Calculated properties

According to r2SCAN, monoclinic Hf3O8Sn in P2 has a density of 8.90 g/cm³, an energy above competing phases of 34 meV/atom and a cohesive energy of 7.04 eV/atom.
At the r2SCAN+rVV10 with HSE06 band edges level, BaHCl(001) with an Al(100) overlayer (remark: this method failed a lab check: a barrier's change between two metals on one substrate) shows an electron barrier of 2.04 eV and a hole barrier of 2.39 eV.
According to r2SCAN+rVV10 with HSE06 band edges, TlErS2(0001) deposited on GaAs(111)A, fit 2 (remark: 4f levels left out) has a valence offset (film less substrate) of 0.148 eV and a conduction offset (film less substrate) of 0.654 eV.
According to r2SCAN+rVV10, TiAl(101) bonded to Sr-ended SrHfO3(010) (remark: this method failed a lab check: a work of adhesion's change between two substrates) has a work of separation of 1.16 J/m², a work of adhesion (at most twice the metal's surface energy) of 1.16 J/m² and a contact angle of 116 degrees.
According to r2SCAN+rVV10 with HSE06 band edges, MgO(100) with a MgAu(110) overlayer, fit 2 (remark: this method failed a lab check: a barrier's change between two metals on one substrate) has an electron barrier of 3.34 eV and a hole barrier of 3.35 eV.
At the a dielectric-dependent hybrid+SOC level, SrSnO3/YScO3, strained to YScO3 (001) shows a hole barrier from the first layer into the second of -0.912 eV, a calculated first layer's gap of 4.60 eV and a calculated second layer's gap of 6.72 eV.
According to r2SCAN+rVV10 with HSE06 band edges, ZrSe2(0001) with a ZrSi2(010) overlayer (remark: this method failed a lab check: a barrier's change between two metals on one substrate) has an electron barrier of 0.122 eV and a hole barrier of 0.724 eV.
At the r2SCAN level, rhombohedral As2Ba3O8 in R-3m shows a density of 5.57 g/cm³, an energy above competing phases of -171 meV/atom and a cohesive energy of 5.18 eV/atom. When As2Ba3O8 (R-3m) is measured, the density is 5.6 g/cm³ (trigonal).
At the r2SCAN+rVV10 level, the Pd(111)/RuAl(111) interface shows a work of separation of 4.51 J/m², a shortest distance across of 2.32 Å and a contact potential of 0.673 eV.
At the HSE06+SOC level, In0.1875Al0.375Ga0.4375As0.5P0.5/In0.25Ga0.75As0.8125P0.1875 on GaAs(001) shows an electron barrier from the first layer into the second of -0.421 eV, a hole barrier from the first layer into the second of -0.411 eV, a calculated first layer's gap of 2.00 eV and a calculated second layer's gap of 1.17 eV.
At the r2SCAN+rVV10 level, the AgLaOS(001)/MgAl2O4(100) interface shows a shortest distance across of 2.11 Å.
At the r2SCAN level, the (210) facet of orthorhombic FeGaMn in Pnma shows a surface energy of 1.66 J/m2.